DFT results

| formula | space group | system | method | remark | surface energy [J/m2] |
|---|---|---|---|---|---|
| ScZr2Au6 | C2/m | (010) surface, 7.7 Å film | r2SCAN+SOC | doubtful: it includes the strain energy of another functional's geometry | 1.05 |
| Ti<sub>2</sub>VFe | No. 123 | (110) facet, 6.2 Å film | r²SCAN | doubtful | 2.00 |
| CoPd<sub>2</sub> | No. 139 | (001) facet, 5.5 Å film | SOGGA | doubtful: it includes the strain energy of another functional's geometry | 1.88 |
| Pd2Au2AgCu2 | C2/m | (001) surface, 11.8 Å film | HSE | doubtful: it includes the strain energy of another functional's geometry | 1.24 |
| Sc<sub>3</sub>Cu | No. 62 | (100) facet, 9.2 Å film | GGA-PBEsol | - | 1.42 |
| Ag<sub>9</sub>Cu | No. 83 | (110) facet, 13.5 Å film | HISS | doubtful: it includes the strain energy of another functional's geometry | 1.02 |
| NbVMo<sub>3</sub> | No. 63 | (110) facet, 8.5 Å film | GGA-PBEsol | - | 3.19 |
| Na<sub>2</sub>AgCl<sub>3</sub> | No. 71 | (010) facet, 11.1 Å film | GGA-PBEsol | - | 0.16 |
| K<sub>2</sub>MnGeF<sub>6</sub> | No. 148 | (10-10) facet, 5.2 Å film | GGA-PBEsol | - | 0.22 |
| AuInSn<sub>2</sub> | No. 160 | (11-20) facet, 4.3 Å film | PET-OMAD-S (machine-learned potential) | - | 0.56 |
| NbNi2Zn3 | P4/mmm | (101) surface, 10.9 Å film | PET-OMat-S (machine-learned potential) | - | 1.80 |
| Co<sub>4</sub>NiCu | No. 156 | (11-20) facet, 6.1 Å film | vdW-DF | doubtful: it includes the strain energy of another functional's geometry | 2.38 |